First-principles data

an isolated pair of neutral Li and Ru atoms, lowest electronic state found, spin-unrestricted by scalar-relativistic r2SCAN => 2M_S at R = 0.1 Å 1, 2M_S at R = 0.125 Å 1, 2M_S at R = 0.15 Å 1, 2M_S at R = 0.2 Å 1, 2M_S at R = 0.25 Å 1, 2M_S at R = 0.3 Å 1
oxygen–selenium neutral-atom pair in isolation, lowest electronic state found, unrestricted calculation by scalar-relativistic r2SCAN => 2M_S at R = 0.15 Å 0.00, 2M_S at R = 0.2 Å 0.00, 2M_S at R = 0.25 Å 0.00, 2M_S at R = 0.3 Å 2, 2M_S at R = 0.35 Å 2, 2M_S at R = 0.4 Å 2
an isolated pair of neutral Sc and Rb atoms, lowest electronic state found, spin-unrestricted by scalar-relativistic r2SCAN => 2M_S at R = 0.6 Å 0.00, 2M_S at R = 0.7 Å 2, 2M_S at R = 0.8 Å 2, 2M_S at R = 0.9 Å 4, 2M_S at R = 1 Å 4, 2M_S at R = 1.1 Å 6
rubidium–osmium neutral-atom pair in isolation, lowest electronic state found, unrestricted calculation by scalar-relativistic Hartree-Fock (remark: unlike r2SCAN's) => 2M_S at R = 2 Å 3
sulfur–tin neutral-atom pair in isolation, lowest electronic state found, unrestricted calculation by scalar-relativistic r2SCAN => 2M_S at R = 0.6 Å 0.00, 2M_S at R = 0.7 Å 0.00, 2M_S at R = 0.8 Å 0.00, 2M_S at R = 0.9 Å 0.00, 2M_S at R = 1 Å 0.00, 2M_S at R = 1.1 Å 0.00
aluminum–gold neutral-atom pair in isolation, lowest electronic state found, unrestricted calculation by scalar-relativistic PBE0 (remark: unlike r2SCAN's) => 2M_S at R = 0.6 Å 0.00, 2M_S at R = 1.2 Å 0.00
tin–platinum neutral-atom pair in isolation, lowest electronic state found, unrestricted calculation by scalar-relativistic LDA (remark: unlike r2SCAN's) => 2M_S at R = 0.6 Å 2, 2M_S at R = 1.4 Å 0.00
manganese–rhenium neutral-atom pair in isolation, lowest electronic state found, unrestricted calculation by scalar-relativistic r2SCAN (remark: spin-contaminated, so the true ground state's may differ) => 2M_S at R = 1.8 Å 2, 2M_S at R = 2 Å 2, 2M_S at R = 2.2 Å 2
calcium–cesium neutral-atom pair in isolation, lowest electronic state found, unrestricted calculation by scalar-relativistic r2SCAN => 2M_S at R = 3.5 Å 1, 2M_S at R = 3.75 Å 1, 2M_S at R = 4 Å 1
an isolated pair of neutral Al and Ta atoms, lowest electronic state found, spin-unrestricted by scalar-relativistic r2SCAN => 2M_S at R = 1.2 Å 2, 2M_S at R = 1.3 Å 2, 2M_S at R = 1.4 Å 2, 2M_S at R = 1.5 Å 2, 2M_S at R = 1.6 Å 2, 2M_S at R = 1.8 Å 2
cobalt–rhenium neutral-atom pair in isolation, lowest electronic state found, unrestricted calculation by scalar-relativistic LDA (remark: unlike r2SCAN's) => 2M_S at R = 0.6 Å 2, 2M_S at R = 1.1 Å 2, 2M_S at R = 1.5 Å 2, 2M_S at R = 2 Å 4
an isolated pair of neutral Co and Sr atoms, lowest electronic state found, spin-unrestricted by scalar-relativistic r2SCAN => 2M_S at R = 0.7 Å 1, 2M_S at R = 0.8 Å 1, 2M_S at R = 0.9 Å 1, 2M_S at R = 1 Å 1, 2M_S at R = 1.1 Å 1, 2M_S at R = 1.2 Å 1
neon–tungsten neutral-atom pair in isolation, lowest electronic state found, unrestricted calculation by scalar-relativistic CCSD(T) (remark: unlike r2SCAN's) => 2M_S at R = 2 Å 4, 2M_S at R = 2.2 Å 4
an isolated pair of neutral Ti and Hf atoms, lowest electronic state found, spin-unrestricted by scalar-relativistic LDA (remark: unlike r2SCAN's) => 2M_S at R = 1.3 Å 2, 2M_S at R = 1.4 Å 2, 2M_S at R = 1.5 Å 2, 2M_S at R = 1.6 Å 2
isolated system of two neutral neon atoms, lowest electronic state found, unrestricted calculation by scalar-relativistic LDA (remark: unlike r2SCAN's) => 2M_S at R = 0.35 Å 0.00, 2M_S at R = 0.4 Å 0.00, 2M_S at R = 1 Å 0.00
aluminum–potassium neutral-atom pair in isolation, lowest electronic state found, unrestricted calculation by scalar-relativistic ωB97M-V (remark: unlike r2SCAN's) => 2M_S at R = 0.15 Å 0.00, 2M_S at R = 0.5 Å 2, 2M_S at R = 0.6 Å 2, 2M_S at R = 0.7 Å 2, 2M_S at R = 0.8 Å 2
argon–technetium neutral-atom pair in isolation, lowest electronic state found, unrestricted calculation by scalar-relativistic r2SCAN => 2M_S at R = 2 Å 5, 2M_S at R = 2.2 Å 5, 2M_S at R = 2.4 Å 5, 2M_S at R = 2.6 Å 5, 2M_S at R = 2.8 Å 5, 2M_S at R = 3 Å 5
lithium–cobalt neutral-atom pair in isolation, lowest electronic state found, unrestricted calculation by scalar-relativistic r2SCAN => 2M_S at R = 0.7 Å 0.00, 2M_S at R = 0.8 Å 0.00, 2M_S at R = 0.9 Å 0.00, 2M_S at R = 1 Å 2, 2M_S at R = 1.1 Å 2, 2M_S at R = 1.2 Å 2
neon–yttrium neutral-atom pair in isolation, lowest electronic state found, unrestricted calculation by scalar-relativistic Hartree-Fock (remark: unlike r2SCAN's) => 2M_S at R = 0.6 Å 3, 2M_S at R = 1 Å 3
chromium–gallium neutral-atom pair in isolation, lowest electronic state found, unrestricted calculation by scalar-relativistic r2SCAN => 2M_S at R = 0.25 Å 1, 2M_S at R = 0.3 Å 1, 2M_S at R = 0.35 Å 1, 2M_S at R = 0.4 Å 1, 2M_S at R = 0.45 Å 1, 2M_S at R = 0.5 Å 1
isolated system of two neutral zirconium atoms, lowest electronic state found, unrestricted calculation by scalar-relativistic Hartree-Fock (remark: the basis may hold a barely bound electron too tightly; unlike r2SCAN's) => 2M_S at R = 0.35 Å 2
yttrium–xenon neutral-atom pair in isolation, lowest electronic state found, unrestricted calculation by scalar-relativistic r2SCAN (remark: spin-contaminated, so the true ground state's may differ) => 2M_S at R = 3.5 Å 1, 2M_S at R = 3.75 Å 1
boron–lanthanum neutral-atom pair in isolation, lowest electronic state found, unrestricted calculation by scalar-relativistic LDA (remark: unlike r2SCAN's) => 2M_S at R = 0.15 Å 0.00, 2M_S at R = 2 Å 0.00
sodium–lutetium neutral-atom pair in isolation, lowest electronic state found, unrestricted calculation by scalar-relativistic LDA (remark: unlike r2SCAN's) => 2M_S at R = 3 Å 0.00
cobalt–tantalum neutral-atom pair in isolation, lowest electronic state found, unrestricted calculation by scalar-relativistic PBE0 (remark: unlike r2SCAN's) => 2M_S at R = 0.7 Å 2, 2M_S at R = 1.2 Å 2
carbon–iron neutral-atom pair in isolation, lowest electronic state found, unrestricted calculation by scalar-relativistic CCSD(T) (remark: unlike r2SCAN's) => 2M_S at R = 0.1 Å 0.00, 2M_S at R = 0.2 Å 0.00, 2M_S at R = 0.45 Å 0.00, 2M_S at R = 0.5 Å 0.00
scandium–ruthenium neutral-atom pair in isolation, lowest electronic state found, unrestricted calculation by scalar-relativistic r2SCAN => 2M_S at R = 0.6 Å 1, 2M_S at R = 0.7 Å 1, 2M_S at R = 0.8 Å 1, 2M_S at R = 0.9 Å 1, 2M_S at R = 1 Å 1, 2M_S at R = 1.1 Å 1
isolated system of two neutral krypton atoms, lowest electronic state found, unrestricted calculation by scalar-relativistic ωB97M-V (remark: unlike r2SCAN's) => 2M_S at R = 1.2 Å 0.00
chromium–lanthanum neutral-atom pair in isolation, lowest electronic state found, unrestricted calculation by scalar-relativistic PBE0 (remark: unlike r2SCAN's) => 2M_S at R = 0.4 Å 3, 2M_S at R = 1.6 Å 3
magnesium–cadmium neutral-atom pair in isolation, lowest electronic state found, unrestricted calculation by scalar-relativistic LDA (remark: unlike r2SCAN's) => 2M_S at R = 0.45 Å 0.00, 2M_S at R = 1.5 Å 0.00, 2M_S at R = 1.6 Å 0.00
helium–oxygen neutral-atom pair in isolation, lowest electronic state found, unrestricted calculation by scalar-relativistic r2SCAN => 2M_S at R = 0.25 Å 0.00, 2M_S at R = 0.3 Å 0.00, 2M_S at R = 0.35 Å 0.00, 2M_S at R = 0.4 Å 0.00, 2M_S at R = 0.45 Å 0.00, 2M_S at R = 0.5 Å 0.00
chromium–osmium neutral-atom pair in isolation, lowest electronic state found, unrestricted calculation by scalar-relativistic r2SCAN => 2M_S at R = 1.3 Å 2, 2M_S at R = 1.4 Å 2, 2M_S at R = 1.5 Å 2, 2M_S at R = 1.6 Å 2